First-principles data

r2SCAN ΔSCF on r2SCAN+rVV10 geometries predicts that a surface Ta atom (bonded to 5 N, and to C of the adsorbate; 0.5 Å below the adsorbate-free surface's top heavy atom; one of 2 alike) beside reacted InMe3 (split into CH3In (on Ta) and 2 × CH3 (on Ta)) on bare cubic TaN(100), distorted (coverage 0.65 per nm²) (remark: its lab check passed, but had no case like this; the thin slab distorts; the surface is metastable, as it has a lower form; the slab is probably too thin, so it may be 0.4 eV off; its calibration, in a metal, may not carry over; other products may be lower) has a Ta 4f7/2 BE (vs. EF, one-point calibration to experiment) of 23.85 eV.